Computed values

Within r2SCAN, K2Ba(NO2)4 (space group C2/m) is found to have an average Bader volume of K of 19.7 Å³, an average Bader volume of Ba of 24.1 Å³, an average Bader volume of N of 10.4 Å³ and an average Bader volume of O of 15.3 Å³.
orthorhombic Ni-Ir compound Ni3Ir (space group Imm2) was studied in r2SCAN, where its D(E_F) with spin-orbit interaction equals 1.34 per eV per atom and its atomization energy per atom with SOC equals 4.99 eV per atom.
rhombohedral Rb4Dy3ScSe8 (rubidium dysprosium scandium selenide) (space group R-3m) was studied in HSE06 (remark: 4f levels left out), where its computed band gap equals 2.5 eV.
Within r2SCAN, monoclinic glycine sodium nitrate (Na(C2H5O2N)(NO3)) (space group Cc) is found to have a bulk/shear modulus ratio of 2.80, a longitudinal elastic wave velocity (v_l) of 4.38 km s⁻¹, a shear-wave speed c_s of 2.15 km s⁻¹, an average acoustic velocity of 2.42 km s⁻¹, a Debye temperature T_D of 336 K and a κ_L,min of 1.1 W/m·K.
Within r2SCAN, orthorhombic B2 F1 Li6 O6 Rb1 (space group Pnma) is found to have a mean Bader charge on rubidium atoms of 0.88 e, a mean Bader charge on lithium atoms of 0.89 e, a mean Bader charge on boron atoms of 2.40 e, a mean Bader charge on oxygen atoms of -1.69 e and a mean Bader charge on fluorine atoms of -0.90 e.
cubic C1 N3 Ti4 (space group Pm-3m) was studied in r2SCAN, where its modulus of rigidity (G) equals 211 GPa, its E equals 509 GPa, its Poisson's ratio ν equals 0.21, its density ρ equals 5.30 g/cm^3, its K equals 290 GPa and its universal anisotropy factor A_U equals 0.04.
Within r2SCAN, tetragonal Y-Pd-Ga compound YPd5Ga (space group P4/mmm) is found to have a closest Pd–Ga contact distance of 2.52 angstrom and a closest Y–Pd contact distance of 2.89 angstrom.
Within r2SCAN+rVV10 shifted to the HSE06 gap, monoclinic CrNpSe4 (chromium neptunium selenide) (space group P2/m) is found to have a refractive index at 589 nm for light polarized along b of 3.33, a n at 589 nm along the indicatrix axis 14° from the crystallographic c axis of 3.28 and a principal refractive index at 589 nm (14° from a) of 4.24.
Within r2SCAN+U, monoclinic Ca2BiNiO6 (calcium bismuth nickel oxide) (space group P2_1/m) is found to have a density of electronic states at ε_F of 0.12 per eV per atom.
Cs2Bi2ZnS5 (space group Pnma) was studied in r2SCAN+rVV10, where its heat of formation equals -1.0 eV per atom.
monoclinic NaUVO6 (sodium uranium vanadium oxide) (space group P2_1/c) was studied in r2SCAN, where its single-crystal elastic constant C46 equals -5.4 GPa.
tetragonal Ba2CuWO6 (barium copper tungsten oxide) (space group I4/mmm) was studied in r2SCAN+U, where its average spin moment m_s per Cu site including the moments it induces equals 1 μ_B.